compound; space group; case; lab value; method; remark; result
1T-PtSe2; -; 0.5 GPa; PtSe2 (1T, P-3m1): band gap = 0.62 eV (film, bilayer, scanning tunneling spectroscopy); DFT-r2SCAN; -; calculated E_gap 0.00 eV
TaNbRu2; P4/mmm; +0.75% (001) biaxial strain; -; DFT-PBEsol; doubtful; strain energy per atom 1.474 meV atom⁻¹
Ge2SbGaTe5; P3m1; -; -; rev-vdW-DF2; -; volume 28.4 Å³ per atom
Cd2ZnO3; P4mm; -; -; rev-vdW-DF2; -; formation enthalpy -0.96 eV per atom
NaBaZrBiO6; F-43m; -; -; PET-OMat-S (machine-learned potential); -; volume 15.0 Å³ per atom
ScTaO4; Cmmm; -3% (100) biaxial strain; -; MACE-MPA-0 (machine-learned potential); -; volume 11.6 Å³ per atom
Al2Cu; P-3m1; +1% biaxial strain in the (0001) plane; -; PET-OMat-S (machine-learned potential); -; softest optical mode frequency at q = 0 (negative if unstable) 111.3 1/cm
B2 NaI; -; -; -; DFT-r2SCAN; -; hole effective mass (harmonic mean over directions) 0.763 m₀
ZrNbN2; P4/mmm; -3% (001) biaxial strain; -; DFT-r2SCAN; -; calculated E_gap 0.00 eV
Hf3MoC4; Pm-3m; -; -; DFT-PBEsol; without LO-TO splitting; highest optical phonon frequency at Γ 591 1/cm
NbZrTi2O8; P-4m2; -; -; DFT-r2SCAN; -; highest spin magnetic moment among all atomic sites 0.329 μB
Re2CoB2; P4/mbm; -; -; DFT (LDA); doubtful: it includes the strain energy of another functional's geometry; formation enthalpy -0.30 eV per atom